Calculated properties

LDA predicts that AuCu2Sn (P3m1) has an electronic DOS in a window of about ±0.2 eV centered on the Fermi energy of 0.344 states/eV per atom and an avg. Fermi velocity vF of 9.388 10⁵ m/s.

LDA gives Ca4Pd4MgZn (C2/m) an electronic DOS in a window of about ±0.2 eV centered on the Fermi energy of 0.404 states/eV per atom.

TM gives Mo3IrAgAl3 (P3m1) (remark: doubtful: the average over energy may be far from the value at the Fermi level itself, and can even change the other way) an electronic DOS in a window of about ±0.2 eV centered on the Fermi energy of 0.554 states/eV per atom.

PBEsol predicts that TiZrCN (R3m) (on the lattice of HfZrCN) has an electronic DOS in a window of about ±0.2 eV centered on the Fermi energy of 0.343 states/eV per atom, an avg. Fermi velocity vF of 6.000 10⁵ m/s, a free-carrier plasma energy averaged over all directions of 5.650 eV, a basal-plane Drude plasma energy ħω_p of 5.652 eV, a Drude plasma energy ħω_p along the c axis of 5.645 eV and a ρ0λ averaged over transport directions of 10.20 10⁻¹⁶ Ω m².

HSE06 gives As2GaIn2Sb (P3m1) (+1.6% uniaxial strain along [0001], other dimensions held) an electronic DOS in a window of about ±0.2 eV centered on the Fermi energy of 0.038 states/eV per atom.

vdW-DF3-opt1 predicts that AuGaMg4 (I422) has an electronic DOS in a window of about ±0.2 eV centered on the Fermi energy of 0.356 states/eV per atom.

rVV10 gives S2V (R3m) (-3.6% uniaxial strain along [1-100]) an electronic DOS in a window of about ±0.2 eV centered on the Fermi energy of 0.445 states/eV per atom, an avg. Fermi velocity vF of 1.741 10⁵ m/s, a spin polarisation near the Fermi level of -47.74 %, a largest single-site spin moment (m_max) of 0.759 μB, a ΔE vs. the undeformed cell of 10.82 meV/atom and a uniaxial stress (tension positive) of -5.502 GPa.

vdW-DF-C09 gives MgSnZr2 (P4/mmm) an electronic DOS in a window of about ±0.2 eV centered on the Fermi energy of 0.776 states/eV per atom and an avg. Fermi velocity vF of 4.246 10⁵ m/s.

HSE12s+SOC predicts that Al2CuRu3 (P3m1) has an electronic DOS in a window of about ±0.2 eV centered on the Fermi energy of 0.689 states/eV per atom.

r2SCAN gives Pd2Si3 (P6_3/mmc) an electronic DOS in a window of about ±0.2 eV centered on the Fermi energy of 0.250 states/eV per atom.

LDA predicts that VW2 (I4/mmm) has an electronic DOS in a window of about ±0.2 eV centered on the Fermi energy of 0.418 states/eV per atom and an avg. Fermi velocity vF of 7.502 10⁵ m/s.

AM05 gives Co2AlSi2 (P-3m1) an electronic DOS in a window of about ±0.2 eV centered on the Fermi energy of 0.292 states/eV per atom.

PBEsol predicts that B20 AlPt (+3.6% uniaxial strain along [111]) has an electronic DOS in a window of about ±0.2 eV centered on the Fermi energy of 0.210 states/eV per atom, a ΔE vs. the undeformed cell of 11.27 meV/atom and a uniaxial stress (tension positive) of 6.767 GPa.

HSE06 predicts that BiHgSbSn (R3m) has an electronic DOS in a window of about ±0.2 eV centered on the Fermi energy of 0.250 states/eV per atom and an avg. Fermi velocity vF of 5.657 10⁵ m/s.

BLYP predicts that CdSnZn2Te4 (C2/m) (+1% biaxial strain in the (010) plane) has an electronic DOS in a window of about ±0.2 eV centered on the Fermi energy of 0.162 states/eV per atom.

r2SCAN predicts that In6Ir (P4/mmm) (+1.5% biaxial strain in the (110) plane) (remark: doubtful) has an electronic DOS in a window of about ±0.2 eV centered on the Fermi energy of 0.457 states/eV per atom.